{"compound": "the reaction SiH2I2* → SiH2I* + I* on Si-terminated Mo3Si(110) precovered with 8.9 Cl per nm²", "system": "1.35 nm² cell", "method": "rev-vdW-DF2", "remark": "this method missed its lab check on clean surfaces' barriers; it may split as it lands; the layer rearranges into a higher form than its reference, and a lower one may exist", "activation energy (E_a) relative to the adsorbed reactant state [eV]": 2.93}
{"compound": "reaction Ni(CO)4* → Ni(CO)3* + CO* on Ni-terminated δ-Ni2Si(100) (axes b < a < c) precovered with 3.8 CO per nm²", "system": "1.05 nm² surface supercell", "method": "rev-vdW-DF2", "remark": "this method missed its lab check on clean surfaces' barriers; the layer rearranges into a higher form than its reference, and a lower one may exist; it may split as it lands; only an estimate, as no saddle converged", "activation energy (E_a) relative to the adsorbed reactant state [eV]": 0.07}
{"compound": "elementary step CH3CH(CH3)OH* → CH3C(CH3)OH* + H* on Cl-covered Ru(0001) with 5.9 preadsorbed Cl atoms per nm²", "system": "1.02 nm² surface supercell", "method": "rev-vdW-DF2", "remark": "this method missed its lab check on clean surfaces' barriers; the barrier may be too high, as the path starts above the reactants' lowest state; the barrier may be too low, as DFT didn't follow the whole path", "activation energy (E_a) relative to the adsorbed reactant state [eV]": 1.46, "E_TS − E(gas-phase reactant) [eV]": 0.49}
{"compound": "splitting of Mo(C6H6)2* into Mo(C6H6)* and C6H6* on the (110) face of molybdenum with preadsorbed oxygen at 4.6 × 10¹⁴ cm⁻²", "system": "1.75 nm² surface supercell", "method": "rev-vdW-DF2", "remark": "this method missed its lab check on clean surfaces' barriers; the path may rise further; only an estimate, as no saddle converged", "activation energy (E_a) relative to the adsorbed reactant state [eV]": 0.78}
{"compound": "reaction Cu(dmap)2* → Cu(dmap)* + dmap* on Al-terminated θ-CuAl2(001)", "system": "dmap: 1-dimethylamino-2-propoxide", "method": "RPBE//rev-vdW-DF2", "remark": "a bond is so stretched that an adsorbate may be little more than its pieces", "activation energy (E_a) relative to the adsorbed reactant state [eV]": 0.06}
{"compound": "the reaction SiH2F2* → SiH2F* + F* on Si-terminated Mo5Si3(110)", "method": "optB88-vdW//rev-vdW-DF2", "remark": "the same calculation in rev-vdW-DF2 missed its lab check; it probably has a faster way to split", "activation energy (E_a) relative to the adsorbed reactant state [eV]": 1.42, "E_TS − E(gas-phase reactant) [eV]": 0.33}
{"compound": "surface reaction CH3CHI_ads → CH2CHI_ads + H_ads on single-crystal Cu(111)", "method": "RPBE//rev-vdW-DF2", "remark": "only an estimate, as no saddle converged; further bonds break past the saddle", "activation energy (E_a) relative to the adsorbed reactant state [eV]": 1.56}
{"compound": "surface reaction CCHCC_ads → CCCC_ads + H_ads on RuAl(110), Al/Ru termination", "method": "r²SCAN+rVV10//rev-vdW-DF2", "remark": "the same calculation in rev-vdW-DF2 missed its lab check; the slab's lower magnetic state isn't used", "activation energy (E_a) relative to the adsorbed reactant state [eV]": 1.08}
{"compound": "the reaction Al(CH3CH(CH2)CH3)Br2* → AlBr2* + CH3CH(CH2)CH3* on Al-terminated D023-ZrAl3(110)", "method": "r²SCAN+rVV10//rev-vdW-DF2", "remark": "the same calculation in rev-vdW-DF2 missed its lab check", "activation energy (E_a) relative to the adsorbed reactant state [eV]": 0.38, "E_TS − E(gas-phase reactant) [eV]": -1.89}
{"compound": "reaction Ir(EtCp)(chd)* → Ir(cyclo[CH2CHCHCHCHCH])(EtCp)* + H* on Ir(211) precovered with 7.7 O per nm²", "system": "1.82 nm² cell, chd: 1,3-cyclohexadiene", "method": "rev-vdW-DF2", "remark": "this method missed its lab check on clean surfaces' barriers; an adsorbate's ring lies on the surface, and has nearly left its metal; a lower path may have been missed", "activation energy (E_a) relative to the adsorbed reactant state [eV]": 0.13}
{"compound": "reaction TaCl* → Ta* + Cl* on Si-terminated TaSi2(10-12) precovered with 5.2 Cl per nm²", "system": "1.53 nm² surface supercell", "method": "optB88-vdW//rev-vdW-DF2", "remark": "the same calculation in rev-vdW-DF2 missed its lab check on clean surfaces' barriers; the layer rearranges into a higher form than its reference, and a lower one may exist; the barrier may be too high, as the path starts above the reactants' lowest state; the saddle has no imaginary mode on a rigid slab; the surface itself rearranges; the barrier may be too low, as DFT didn't follow the whole path", "activation energy (E_a) relative to the adsorbed reactant state [eV]": 3.47}
{"compound": "reaction Co(acac)3* → Co(acac)2* + acac* on Co/Si-terminated CoSi(100) precovered with 2.6 CH3 per nm²", "system": "1.56 nm² cell, acac: acetylacetonate", "method": "RPBE//rev-vdW-DF2", "remark": "the surface itself rearranges; DFT didn't follow the whole path; an earlier saddle may be higher; the reactant is unbound in this method, so this means little", "activation energy (E_a) relative to the adsorbed reactant state [eV]": 1.30}
{"compound": "reaction cyclo[CH2CH2CH2CHCHCH]* → chd* + H* on Si/Ti-terminated C54-TiSi2(131) (axes a < b < c)", "system": "chd: 1,3-cyclohexadiene", "method": "optB88-vdW//rev-vdW-DF2", "remark": "the same calculation in rev-vdW-DF2 missed its lab check", "activation energy (E_a) relative to the adsorbed reactant state [eV]": 0.49}
{"compound": "reaction Hf(MeCp)2(NH)* → Hf(MeCp)2* + NH* on Hf/N-terminated HfN(100)", "method": "rev-vdW-DF2", "remark": "this method missed its lab check; an adsorbate's ring lies on the surface, and has nearly left its metal; the barrier may be far too high, as the path may not begin at the reactant's lowest pose", "activation energy (E_a) relative to the adsorbed reactant state [eV]": 2.18}
{"compound": "splitting of surface-bound AlH(acac) into AlH* and acac* at Pt(111)", "system": "acac: acetylacetonate", "method": "RPBE//rev-vdW-DF2", "remark": "a pose with a barely broken bond is lower; DFT didn't follow the whole path", "activation energy (E_a) relative to the adsorbed reactant state [eV]": 1.29}
{"compound": "reaction Al(C2H5)Cl2* → AlCl2* + C2H5* on Al/Cu-terminated η2-CuAl(001) (axes b < c < a)", "method": "rev-vdW-DF2", "remark": "this method missed its lab check", "activation energy (E_a) relative to the adsorbed reactant state [eV]": 0.62, "E_TS − E(gas-phase reactant) [eV]": -1.52}
{"compound": "reaction Rh(C2H4)2(acac)* → Rh(CH3C(O)CHC(CH2)O)(C2H4)2* + H* on Rh(111) precovered with 6.4 CH3 per nm²", "system": "1.57 nm² cell, acac: acetylacetonate", "method": "r²SCAN+rVV10//rev-vdW-DF2", "remark": "the same calculation in rev-vdW-DF2 missed its lab check on clean surfaces' barriers; the barrier may be too high, as the path starts above the reactants' lowest state; the slab's lower magnetic state isn't used", "activation energy (E_a) relative to the adsorbed reactant state [eV]": 0.71}
{"compound": "Al(C2H5)3_ad → Al(C2H5)2_ad + C2H5_ad on Br-precovered Al3Ta(110) (Al-term., 5.7 Br_ad/nm²)", "system": "1.4 nm² surface supercell", "method": "r²SCAN+rVV10//rev-vdW-DF2", "remark": "the same calculation in rev-vdW-DF2 missed its lab check on clean surfaces' barriers; an adsorbed state may be short-lived; the barrier may be far too high, as the path may not begin at the reactant's lowest pose; the layer rearranges into a higher form than its reference, and a lower one may exist; only an estimate, as no saddle converged", "activation energy (E_a) relative to the adsorbed reactant state [eV]": 0.64}
{"compound": "surface reaction CH3CH2CCHCHCHCH_ads → CH3CH2CCHCCHCH_ads + H_ads on CoSi2(110), Co/Si termination", "method": "r²SCAN+rVV10//rev-vdW-DF2", "remark": "the same calculation in rev-vdW-DF2 missed its lab check", "activation energy (E_a) relative to the adsorbed reactant state [eV]": 0.47}
{"compound": "reaction Zr(cyclo[C(CH2)CHCHCHCH])(CH3O)(MeCp)(CH3)* → Zr(CH3O)(MeCp)(CH3)* + cyclo[C(CH2)CHCHCHCH]* on Si-terminated ZrSi2(021) (axes c < a < b)", "method": "RPBE//rev-vdW-DF2", "activation energy (E_a) relative to the adsorbed reactant state [eV]": 1.66}
{"compound": "the reaction SiH2Cl2* → SiH2Cl* + Cl* on Si-terminated tetragonal WSi2(112) precovered with 4.8 CH3 per nm²", "system": "1.24 nm² cell", "method": "optB88-vdW//rev-vdW-DF2", "remark": "the same calculation in rev-vdW-DF2 missed its lab check on clean surfaces' barriers; the barrier may be too high, as the path starts above the reactants' lowest state; the layer rearranges into a higher form than its reference, and a lower one may exist", "activation energy (E_a) relative to the adsorbed reactant state [eV]": 1.50, "E_TS − E(gas-phase reactant) [eV]": 1.14, "ΔΔE_TS (covered − clean, each vs. gas phase) [eV]": 1.11}
{"compound": "surface Ni(CH2CHCH2)2 splitting into Ni(CH2CHCH2) and CH2CHCH2, all adsorbed, on Al/Ni-terminated NiAl(110) precovered with 2.1 CH2CHCH2 per nm²", "system": "0.94 nm² surface supercell", "method": "optB88-vdW//rev-vdW-DF2", "remark": "the same calculation in rev-vdW-DF2 missed its lab check on clean surfaces' barriers", "activation energy (E_a) relative to the adsorbed reactant state [eV]": 0.31, "E_TS − E(gas-phase reactant) [eV]": -0.56, "ΔΔE_TS (covered − clean, each vs. gas phase) [eV]": 0.40}
{"compound": "formation of Mo(C6H6)(NH3)* and C6H6* from Mo(C6H6)2(NH3)* on the Mo/N-terminated (001) facet of β-phase Mo2N", "method": "r²SCAN+rVV10//rev-vdW-DF2", "remark": "the same calculation in rev-vdW-DF2 missed its lab check; an adsorbate's ring lies on the surface, and has nearly left its metal", "activation energy (E_a) relative to the adsorbed reactant state [eV]": 0.70}
{"compound": "CH2NH* → CH2* + NH* on Al-terminated Ni2Al3(10-11)", "method": "RPBE//rev-vdW-DF2", "activation energy (E_a) relative to the adsorbed reactant state [eV]": 1.45, "E_TS − E(gas-phase reactant) [eV]": -0.58}